DFT results

[r2SCAN] tetragonal ReLiK2O4 [I-4]: ab-plane effective electron mass = 6.3 mₑ, electron effective mass along the c axis = 9.3 mₑ
[r2SCAN] orthorhombic Ti3Am2K2O10 [Fmm2]: electron m* (∥ a) = 4.0 mₑ, electron effective mass along the c axis = 5.9 mₑ
[r²SCAN+rVV10] monoclinic N2H7GaF4 [C2/m]: electron effective mass at 12° from the normal to the bc plane = 0.49 mₑ, electron effective mass perpendicular to that direction = 0.53 mₑ
[r²SCAN+U] monoclinic WMnBiO6 [Cc]: conduction-band effective mass along the [10−1] axis = 2.1 mₑ, electron mass parallel to the b-axis = 2.2 mₑ, electron effective mass at 26° from the normal to the bc plane = 3.0 mₑ
[r2SCAN] monoclinic GaSbO3 [Cc]: electron effective mass in a direction tilted 13 degrees from the c axis = 0.48 mₑ, electron mass parallel to the b-axis = 0.50 mₑ, electron effective mass at 13° from the normal to the bc plane = 1.1 mₑ
[r2SCAN] monoclinic RuFeTa2As2 [Pm]: me* (16° from c*) = 0.35 mₑ, electron effective mass perpendicular to that direction = 0.34 mₑ
[r²SCAN+rVV10] Ga5As3Se3 [Pmm2]: electron m* (∥ a) = 0.11 mₑ, electron mass parallel to the b-axis = 0.13 mₑ, electron effective mass along the c axis = 0.14 mₑ
[r²SCAN+rVV10] monoclinic NpTlSe2F [P21/m]: electron mass parallel to the b-axis = 3.8 mₑ
[r²SCAN+rVV10] trigonal TlRbClF [P3m1]: ab-plane effective electron mass = 0.69 mₑ, electron effective mass along the c axis = 19 mₑ
[r²SCAN+U] monoclinic Ni2CaO4 [C2/m]: me* (19° from c*) = 1.6 mₑ, electron mass parallel to the b-axis = 1.9 mₑ, me* (19° from [100]) = 7.9 mₑ
[r2SCAN] BaCr2H6 [Cmmm]: electron effective mass along the c axis = 0.98 mₑ, electron m* (∥ a) = 1.0 mₑ, electron mass parallel to the b-axis = 1.7 mₑ
[r²SCAN+rVV10] triclinic Ga2Br2Cl [P-1]: electron effective mass me* at 7° to [10−1] = 0.37 mₑ, effective electron mass at 8° to the b* axis = 1.3 mₑ, electron effective mass me* at 12° to [101] = 2.0 mₑ
[r²SCAN+U+rVV10] triclinic C22H34CoN2O20Zn [P-1]: me* (3° from [100]) = 5.7 mₑ, electron effective mass me* at 9° to [01−1] = 10 mₑ, electron effective mass me* at 9° to [011] = 20 mₑ
[r2SCAN] rhombohedral BiY3Li4Se8 [R-3m]: ab-plane effective electron mass = 0.57 mₑ, electron effective mass along the c axis = 0.73 mₑ
[r²SCAN+rVV10] orthorhombic InZnLaSe3 [Pnma]: electron mass parallel to the b-axis = 0.29 mₑ, electron effective mass along the c axis = 1.4 mₑ, electron m* (∥ a) = 1.5 mₑ
[r²SCAN+rVV10] monoclinic Bi3Sr6Sb [P21/c]: me* (13° from c*) = 0.13 mₑ, electron mass parallel to the b-axis = 0.15 mₑ, me* (13° from [100]) = 0.16 mₑ
[r2SCAN] triclinic MoNd2Te4O14 [P-1]: electron effective mass at 9° from the normal to the bc plane = 1.2 mₑ, electron effective mass me* at 20° to [1−11] = 2.3 mₑ, electron effective mass me* at 22° to [011] = 8.0 mₑ
[r²SCAN+rVV10] monoclinic Ag2BaSiSe2S2 [C2]: electron mass parallel to the b-axis = 0.19 mₑ, electron effective mass in a direction tilted 7 degrees from the c axis = 0.26 mₑ, electron effective mass at 7° from the normal to the bc plane = 0.41 mₑ
[r²SCAN+rVV10] C13H11CuN3O6 [P-1]: electron effective mass me* at 23° to [11−1] = 36 mₑ
[r²SCAN+rVV10] orthorhombic HfGeSe4 [Cmc21]: electron m* (∥ a) = 0.35 mₑ, electron effective mass along the c axis = 0.54 mₑ, electron mass parallel to the b-axis = 0.70 mₑ
[r2SCAN] rhombohedral ReScNa2O6 [R-3]: ab-plane effective electron mass = 0.67 mₑ, electron effective mass along the c axis = 0.63 mₑ
[r²SCAN+U] monoclinic Fe3CaSi4O12 [C2]: electron effective mass me* at 8° to [10−1] = 1.6 mₑ, electron mass parallel to the b-axis = 1.6 mₑ, electron effective mass me* at 26° to [101] = 2.1 mₑ
[r²SCAN+rVV10] tetragonal Pb2RbBr5 [I4/mcm]: ab-plane effective electron mass = 0.36 mₑ, electron effective mass along the c axis = 15 mₑ
[r2SCAN] orthorhombic Cd2SeO3F2 [Pnma]: electron mass parallel to the b-axis = 1.3 mₑ, electron effective mass along the c axis = 1.4 mₑ, electron m* (∥ a) = 1.4 mₑ